{"formula": "TlF", "sg": "P-3m1", "xc": "HSE06 with spin-orbit coupling where it matters, at 300 K", "valence-band DOS effective mass m_d* from HSE06 [mₑ]": 11.53}
{"formula": "NaSbSe2", "sg": "R-3m", "xc": "HSE06", "valence-band DOS effective mass m_d* from HSE06 [mₑ]": 4.66, "electron density-of-states effective mass (HSE06) [mₑ]": 0.26, "valence band complexity factor N_v*K* from HSE06": 13.5, "HSE06 hole effective mass along the lightest direction [mₑ]": 0.65, "maximum effective mass of holes over all directions with the HSE06 hybrid functional [mₑ]": 1.69, "smallest HSE06 direct gap between the top two valence bands near the band edge [eV]": 1.09}
{"formula": "rock-salt AgF", "xc": "HSE06 with spin-orbit coupling where it matters, at 300 K", "valence-band DOS effective mass m_d* from HSE06 [mₑ]": 16.39}
{"formula": "ReAlSi", "sg": "I4mm", "xc": "HSE06 with spin-orbit coupling where it matters, at 300 K", "valence-band DOS effective mass m_d* from HSE06 [mₑ]": 0.58}
{"formula": "DyAgSe2", "sg": "I4_1md", "xc": "HSE06 with spin-orbit coupling where it matters, at 300 K", "remark": "without spin-orbit coupling", "valence-band DOS effective mass m_d* from HSE06 [mₑ]": 1.51, "electron density-of-states effective mass (HSE06) [mₑ]": 0.22}
{"formula": "Ba4Sr4PbFe4Hf2O16Br6", "sg": "P-4m2", "case": "carriers: holes", "xc": "HSE06 with spin-orbit coupling where it matters, at 300 K", "remark": "without spin-orbit coupling", "valence-band DOS effective mass m_d* from HSE06 [mₑ]": 0.61}
{"formula": "SrPb2SeS2", "sg": "Immm", "case": "carriers: holes", "xc": "HSE06 with spin-orbit coupling where it matters, at 300 K", "valence-band DOS effective mass m_d* from HSE06 [mₑ]": 0.65}
{"formula": "Pt(SO4)2", "sg": "P-3", "xc": "HSE06 with spin-orbit coupling where it matters, at 300 K", "valence-band DOS effective mass m_d* from HSE06 [mₑ]": 6.82}
{"formula": "Rb3K3NaMg7H8F13", "sg": "Pmm2", "case": "carriers: holes", "xc": "HSE06 with spin-orbit coupling where it matters, at 300 K", "valence-band DOS effective mass m_d* from HSE06 [mₑ]": 1.13}
{"formula": "Hg3V2O6", "sg": "C2/m", "xc": "HSE06 with spin-orbit coupling where it matters, at 300 K", "valence-band DOS effective mass m_d* from HSE06 [mₑ]": 1.81}
{"formula": "AlSi2P", "sg": "R3m", "xc": "HSE06 with spin-orbit coupling where it matters, at 300 K", "valence-band DOS effective mass m_d* from HSE06 [mₑ]": 0.79}
{"formula": "SnP", "sg": "R3m", "case": "carriers: holes", "xc": "HSE06 with spin-orbit coupling where it matters, at 300 K", "valence-band DOS effective mass m_d* from HSE06 [mₑ]": 0.48}
{"formula": "CaSn2(OH)6", "sg": "R-3", "xc": "HSE06 with spin-orbit coupling where it matters, at 300 K", "valence-band DOS effective mass m_d* from HSE06 [mₑ]": 1.84}
{"formula": "TlFeOF2", "sg": "P4/mmm", "case": "carriers: holes", "xc": "HSE06 with spin-orbit coupling where it matters, at 300 K", "remark": "without spin-orbit coupling", "valence-band DOS effective mass m_d* from HSE06 [mₑ]": 3.60}
{"formula": "AlBP2", "sg": "I-42d", "xc": "HSE06 with spin-orbit coupling where it matters, at 300 K", "valence-band DOS effective mass m_d* from HSE06 [mₑ]": 0.94}
{"formula": "YIn2N3", "sg": "Cmc21", "xc": "HSE06 with spin-orbit coupling where it matters, at 300 K", "valence-band DOS effective mass m_d* from HSE06 [mₑ]": 6.41}